Simulation summary

rev-vdW-DF2 run on C2 on Si-precovered (16.1 nm⁻²), Si-terminated CoSi2(111), surface cell area 1.12 nm² finished: shortest C–Si bond length between adsorbate and surface = 1.86 angstrom, length of the C–C bond in the adsorbed state = 1.25 angstrom
rev-vdW-DF2 run on CCCC on Si-terminated NiSi2(111) (remark: the surface itself rearranges) finished: shortest C–Si bond length between adsorbate and surface = 1.83 angstrom, shortest C–Ni bond length between adsorbate and surface = 2.03 angstrom, r_max(C–C), adsorbate-internal bonds = 1.50 angstrom
rev-vdW-DF2 run on CH2CHC/NiSi(010) (Ni/Si-terminated, axis convention b < a < c) finished: shortest C–Si bond length between adsorbate and surface = 1.90 angstrom, shortest C–Ni bond length between adsorbate and surface = 2.23 angstrom, r_max(C–C), adsorbate-internal bonds = 1.52 angstrom, d_C–H of the adsorbed species = 1.10 angstrom
rev-vdW-DF2 run on CHNH adsorbed on Si-terminated NbSi2(10-12) finished: shortest C–Si bond length between adsorbate and surface = 1.85 angstrom, shortest C–Nb bond length between adsorbate and surface = 2.36 angstrom, shortest N–Si bond length between adsorbate and surface = 1.85 angstrom, shortest N–Nb bond length between adsorbate and surface = 2.33 angstrom, d_C–H of the adsorbed species = 1.09 angstrom, d_C–N of the adsorbed species = 1.39 angstrom
rev-vdW-DF2 run on cyclo[C(CH)CCHCHCH] adsorbed on Si-terminated PtSi(011) (axes b < a < c) finished: shortest C–Si bond length between adsorbate and surface = 1.84 angstrom, r_max(C–C), adsorbate-internal bonds = 1.50 angstrom
rev-vdW-DF2 run on cyclo[CCHCHCHCH] adsorbed on Si-terminated C49-TiSi2(021) (axes a < c < b) finished: shortest C–Si bond length between adsorbate and surface = 1.89 angstrom, shortest C–Ti bond length between adsorbate and surface = 2.27 angstrom, r_max(C–C), adsorbate-internal bonds = 1.56 angstrom, longest C-H bond length in the adsorbate = 1.10 angstrom
rev-vdW-DF2 run on CH2CHCHC adsorbate on the Co/Si-terminated CoSi(100) facet finished: shortest C–Si bond length between adsorbate and surface = 1.81 angstrom, shortest C–Co bond length between adsorbate and surface = 2.03 angstrom, r_max(C–C), adsorbate-internal bonds = 1.44 angstrom, longest C-H bond length in the adsorbate = 1.10 angstrom
rev-vdW-DF2 run on CHNH(ads) on hex. MoSi2(10-11) (Si-term.) finished: shortest C–Si bond length between adsorbate and surface = 1.89 angstrom, shortest C–Mo bond length between adsorbate and surface = 2.36 angstrom, shortest N–Si bond length between adsorbate and surface = 1.87 angstrom, shortest N–Mo bond length between adsorbate and surface = 2.31 angstrom, d_C–H of the adsorbed species = 1.10 angstrom, d_C–N of the adsorbed species = 1.49 angstrom
rev-vdW-DF2 run on CHNH2 adsorbed on Sc/Si-terminated ScSi(010) (axes c < a < b) finished: shortest C–Si bond length between adsorbate and surface = 2.26 angstrom, shortest C–Sc bond length between adsorbate and surface = 2.28 angstrom, shortest N–Sc bond length between adsorbate and surface = 2.25 angstrom, d_C–H of the adsorbed species = 1.10 angstrom, d_C–N of the adsorbed species = 1.48 angstrom, d_N–H of the adsorbed species = 1.02 angstrom